DFT results

With r²SCAN, we obtain for HfZnGa₂ (P4/mmm) a N(EF) with SOC of 0.24 per eV per atom. With r2SCAN+U, we obtain for Ra₄LaMn₃O₁₂ (R-3m) a N(EF) with SOC of 0.59 per eV per atom.